Simulation summary

| Crystal | Symmetry | Functional | D_calc [g/cc] | Mean nearest-neighbour distance [angstrom] | a [angstrom] | Lattice parameter c [angstrom] | Average distance from the Ga site to its 6 nearest neighbors [angstrom] |
|---|---|---|---|---|---|---|---|
| Ga1 O6 Ta1 Ti1 | No. 102 | PBE | 6.592 | 1.983 | 4.682 | 9.065 | 2.017 |